First-principles data

Task: estimate the r2SCAN0 result for PbS (P6$_3$mc) ((0001) plane strained biaxially by +2%, remaining dimensions unchanged).
Answer: calculated VBM–CBM gap 1.61 eV
In experiments on unstrained PbS (galena, Fm-3m), the band gap is 0.4 eV.

Q: What does EAM (force field) give for Al$_6$Co$_5$Pt (Cmmm)?
A: The mean atomic volume is 13.2 A^3/atom.

Task: estimate the DFT-PBEsol result for CoPt$_2$ (I4$_1$/amd) (FM spin arrangement).
Answer: enthalpy of formation -0.07 eV/atom

Q: What does DFT-r2SCAN give for V2Pt3 (Immm) (at 4.5 GPa)?
A: The density of states N(E) averaged over approximately E$_F$ ± 0.2 eV is 0.778 states/eV per atom.

Q: What does r2SCAN+D4 give for ordered Mg$_{0.5}$Zn$_{0.5}$Se (R3m)?
A: The calculated VBM–CBM gap is 2.24 eV.

Task: estimate the evGW0@r2SCAN result for BBrClI (P2$_1$/m) ((010) plane strained biaxially by +1%, remaining dimensions unchanged).
Answer: calculated minimum direct band gap 6.938 eV

Q: What does HSE06+D3 give for COTe (R3m) (uniaxial [11$\bar{2}$0] strain of +2%, laterally clamped)?
A: The calculated VBM–CBM gap is 4.02 eV.

Task: estimate the DFT-HSE06 result for HfPd7 (Fm-3m) (at 1.5 GPa).
Answer: density of states N(E) averaged over approximately E$_F$ ± 0.2 eV 0.342 states/eV per atom